With r2SCAN+rVV10, we obtain for the reaction Ge2H6(g) → GeH3* + GeH3* (dissociative adsorption) at two bonded surface atoms (bare Si and bare Si) on hydrogen-passivated silicon (110) surface outside the reaction site (1.25 nm² simulation cell) a TS bond distance Ge-Si, shorter of the two bonds formed in the reaction of 2.70 Å, a distance between Ge and Si at the transition state, the longer of two bonds the reaction forms of 2.72 Å, a TS bond length of the Ge–Ge bond that is cleaved of 2.53 Å and a lower bound on the magnitude of the imaginary frequency at the transition state of 130 cm^-1.